We ran r²SCAN on Mg3N2 (No. 167) (uniaxial [0001] strain of +1%, laterally clamped) and found that its elastic strain energy is 0.715 meV atom⁻¹ and its uniaxial normal stress (compression negative) is 2.119 GPa.